First-principles data

the transition state for diffusion of H into the Ir(111) surface, the most weakly bound atom of an adsorbed layer of 10.3 H atoms/nm² (6 per cell), with the others left on the surface, between its most stable site up to 2.15 Å deep and that 2.15 to 4.3 Å deep
functional: rev-vdW-DF2
frozen-host vibration frequency of the hydrogen atom for the softer of its two modes transverse to the path: 1705 1/cm
H vibrational frequency (higher of two transverse modes, frozen lattice): 1721 1/cm

H adatom on Cu(111), 8 H* per cell, areal density 15.8 nm⁻², weakest-binding H at its minimum-energy site, other H* staying adsorbed
functional: rev-vdW-DF2
frozen-host frequency of the lowest-lying of the three vibrational modes of the hydrogen atom: 943 1/cm
vibrational wavenumber of H in the frozen host (intermediate mode of three): 1041 1/cm
frequency ν of the stiffest of the three localized H modes with the host held fixed: 1116 1/cm

H at a subsurface interstitial site of Si-terminated CoSi2(111), 2.0 H atoms/nm², lowest-energy site 2.58–5.16 Å below the surface
functional: rev-vdW-DF2
frozen-host frequency of the lowest-lying of the three vibrational modes of the hydrogen atom: 588 1/cm
vibrational wavenumber of H in the frozen host (intermediate mode of three): 604 1/cm
frequency ν of the stiffest of the three localized H modes with the host held fixed: 2016 1/cm

excess hydrogen atom in a-WN, single cell, lowest-energy site, N neighbors at 1.03, 2.38 and 2.49 Å
functional: DFT-r2SCAN
remark: a learned potential made the glass
H vib. freq. (lowest of 3, fixed host): 759 1/cm
frequency of the second-lowest of the three hydrogen vibrational modes with the host held fixed: 925 1/cm
frequency of the highest of three localized H vibrations with the host held fixed: 3289 1/cm

H absorbed interstitially just beneath the IrAl(110) surface with Al/Ir termination, 5 H* per cell, areal density 9.8 nm⁻², weakest-binding one moved to its minimum-energy site in the first 2.15 Å under the surface, other H* staying adsorbed
functional: rev-vdW-DF2
frozen-host frequency of the lowest-lying of the three vibrational modes of the hydrogen atom: 973 1/cm
vibrational wavenumber of H in the frozen host (intermediate mode of three): 1062 1/cm
frequency ν of the stiffest of the three localized H modes with the host held fixed: 1270 1/cm

TS for inward diffusion of H at Rh(111), between the most stable adsorbed and absorbed (≤ 2.15 Å deep) states of H, at 1.8 atoms/nm²
functional: rev-vdW-DF2
frozen-host vibration frequency of the hydrogen atom for the softer of its two modes transverse to the path: 1399 1/cm
H vibrational frequency (higher of two transverse modes, frozen lattice): 1402 1/cm

subsurface interstitial H under the Si-terminated tetragonal WSi2(112) surface, the most weakly bound atom of an adsorbed layer of 9.7 H atoms/nm² (8 per cell), with the others left on the surface, most stable site up to 2.15 Å deep
functional: rev-vdW-DF2
frozen-host frequency of the lowest-lying of the three vibrational modes of the hydrogen atom: 544 1/cm
vibrational wavenumber of H in the frozen host (intermediate mode of three): 1108 1/cm
frequency ν of the stiffest of the three localized H modes with the host held fixed: 1504 1/cm

excess hydrogen atom in a-WSi2, in one cell, at the most stable site, with nearby atoms W 1.84, W 1.92, Si 2.27 Å away
functional: DFT-r2SCAN
remark: a learned potential made the glass
H vib. freq. (lowest of 3, fixed host): 549 1/cm
frequency of the second-lowest of the three hydrogen vibrational modes with the host held fixed: 782 1/cm
frequency of the highest of three localized H vibrations with the host held fixed: 1486 1/cm

atomic H on the Sc-terminated ScSi(010) surface, axes c < a < b, 1.7 H atoms/nm², most stable site
functional: rev-vdW-DF2
frozen-host frequency of the lowest-lying of the three vibrational modes of the hydrogen atom: 557 1/cm
vibrational wavenumber of H in the frozen host (intermediate mode of three): 861 1/cm
frequency ν of the stiffest of the three localized H modes with the host held fixed: 918 1/cm

transition state for diffusion of H into the Ni-terminated δ-Ni2Si(100) surface, axes b < a < c, 1.9 H atoms/nm², between its most stable site up to 2.15 Å deep and that 2.15 to 4.3 Å deep
functional: rev-vdW-DF2
frozen-host vibration frequency of the hydrogen atom for the softer of its two modes transverse to the path: 920 1/cm
H vibrational frequency (higher of two transverse modes, frozen lattice): 1862 1/cm

subsurface interstitial H under the Al/Rh-terminated RhAl(110) surface, 1.3 H atoms/nm², most stable site 2.15 to 4.3 Å deep
functional: rev-vdW-DF2
frozen-host frequency of the lowest-lying of the three vibrational modes of the hydrogen atom: 643 1/cm
vibrational wavenumber of H in the frozen host (intermediate mode of three): 756 1/cm
frequency ν of the stiffest of the three localized H modes with the host held fixed: 1975 1/cm

transition state for inward diffusion of H at CoSi(100) with mixed Co/Si termination, the most weakly bound atom of an adsorbed layer of 10.3 H atoms/nm² (8 per cell), with the others left on the surface, between its most stable site up to 2.15 Å deep and that 2.15 to 4.3 Å deep
functional: rev-vdW-DF2
frozen-host vibration frequency of the hydrogen atom for the softer of its two modes transverse to the path: 956 1/cm
H vibrational frequency (higher of two transverse modes, frozen lattice): 2046 1/cm

subsurface interstitial H under the ferromagnetic Co(0001) surface, 2.1 H atoms/nm², most stable site 2.15 to 4.3 Å deep
functional: rev-vdW-DF2
frozen-host frequency of the lowest-lying of the three vibrational modes of the hydrogen atom: 922 1/cm
vibrational wavenumber of H in the frozen host (intermediate mode of three): 956 1/cm
frequency ν of the stiffest of the three localized H modes with the host held fixed: 962 1/cm

atomic H on the Si-terminated tetragonal MoSi2(112) surface, most favorable site, 1.2 H atoms nm⁻²
functional: rev-vdW-DF2
frozen-host frequency of the lowest-lying of the three vibrational modes of the hydrogen atom: 497 1/cm
vibrational wavenumber of H in the frozen host (intermediate mode of three): 578 1/cm
frequency ν of the stiffest of the three localized H modes with the host held fixed: 2005 1/cm

excess hydrogen atom in a-TiSi, single cell, lowest-energy site, Ti neighbors at 1.86, 1.86, 1.90 and 1.91 Å
functional: DFT-r2SCAN
remark: a learned potential made the glass
H vib. freq. (lowest of 3, fixed host): 1161 1/cm
frequency of the second-lowest of the three hydrogen vibrational modes with the host held fixed: 1240 1/cm
frequency of the highest of three localized H vibrations with the host held fixed: 1400 1/cm

excess hydrogen atom in a-Mo2C, single cell, lowest-energy site, Mo neighbors at 1.88, 2.01, 2.11 and 2.12 Å
functional: DFT-r2SCAN
remark: a learned potential made the glass
H vib. freq. (lowest of 3, fixed host): 662 1/cm
frequency of the second-lowest of the three hydrogen vibrational modes with the host held fixed: 927 1/cm
frequency of the highest of three localized H vibrations with the host held fixed: 1304 1/cm

excess hydrogen atom in a-Pd80Si20, single cell, lowest-energy site, Pd neighbors at 1.78, 1.81, 1.85 and 1.87 Å
functional: DFT-r2SCAN
remark: a learned potential made the glass
H vib. freq. (lowest of 3, fixed host): 681 1/cm
frequency of the second-lowest of the three hydrogen vibrational modes with the host held fixed: 851 1/cm
frequency of the highest of three localized H vibrations with the host held fixed: 1114 1/cm

transition state for inward diffusion of H at Al3Sc(111) with mixed Al/Sc termination, 1.1 H atoms per nm², between the lowest-energy site up to 2.15 Å below the surface and the lowest-energy site 2.15–4.3 Å below it
functional: rev-vdW-DF2
frozen-host vibration frequency of the hydrogen atom for the softer of its two modes transverse to the path: 1158 1/cm
H vibrational frequency (higher of two transverse modes, frozen lattice): 1372 1/cm

H at a subsurface interstitial site of Si-terminated NiSi2(111), 2.0 H atoms/nm², lowest-energy site within 2.58 Å below the surface
functional: rev-vdW-DF2
frozen-host frequency of the lowest-lying of the three vibrational modes of the hydrogen atom: 905 1/cm
vibrational wavenumber of H in the frozen host (intermediate mode of three): 907 1/cm
frequency ν of the stiffest of the three localized H modes with the host held fixed: 1517 1/cm

subsurface interstitial H under the Ru/Si-terminated CsCl-type RuSi(110) surface, 1.4 H atoms/nm², lowest-energy site within 2.15 Å below the surface
functional: rev-vdW-DF2
frozen-host frequency of the lowest-lying of the three vibrational modes of the hydrogen atom: 369 1/cm
vibrational wavenumber of H in the frozen host (intermediate mode of three): 789 1/cm
frequency ν of the stiffest of the three localized H modes with the host held fixed: 896 1/cm

H at a subsurface interstitial site of Ru(0001), 6 H* per cell, areal density 10.5 nm⁻², weakest-binding one moved to its minimum-energy site in the first 2.15 Å under the surface, other H* staying adsorbed
functional: rev-vdW-DF2
frozen-host frequency of the lowest-lying of the three vibrational modes of the hydrogen atom: 739 1/cm
vibrational wavenumber of H in the frozen host (intermediate mode of three): 1012 1/cm
frequency ν of the stiffest of the three localized H modes with the host held fixed: 1070 1/cm

excess hydrogen atom in a-W2N, single cell, lowest-energy site, N neighbors at 1.02, 2.17 and 2.42 Å
functional: DFT-r2SCAN
remark: a learned potential made the glass
H vib. freq. (lowest of 3, fixed host): 764 1/cm
frequency of the second-lowest of the three hydrogen vibrational modes with the host held fixed: 880 1/cm
frequency of the highest of three localized H vibrations with the host held fixed: 3275 1/cm

saddle point for H migration into the Al-terminated (110) surface of Al3Ta, between the most stable adsorbed and absorbed (≤ 2.15 Å deep) states of H, at 1.4 atoms/nm²
functional: rev-vdW-DF2
frozen-host vibration frequency of the hydrogen atom for the softer of its two modes transverse to the path: 1297 1/cm
H vibrational frequency (higher of two transverse modes, frozen lattice): 1816 1/cm

H adsorbed on Al/Ni-terminated NiAl(110), 7 H* per cell, areal density 10.0 nm⁻², weakest-binding H at its minimum-energy site, other H* staying adsorbed
functional: rev-vdW-DF2
frozen-host frequency of the lowest-lying of the three vibrational modes of the hydrogen atom: 555 1/cm
vibrational wavenumber of H in the frozen host (intermediate mode of three): 754 1/cm
frequency ν of the stiffest of the three localized H modes with the host held fixed: 1430 1/cm